First-principles data

When Cu_Mo in MoSi2(10-11) (hexagonal, Si termination, site depth 1.2 Å) is calculated with BEEF-vdW on rescaled rev-vdW-DF2 geometries (remark: the same calculation in rev-vdW-DF2 missed its lab check on pure metals), the substitution energy E_sub (Cu on the Mo site, elemental solid reference states) is 1.97 eV and the segregation energy relative to the equivalent site 4.6 Å below the surface (negative if this site is favored) is -0.86 eV.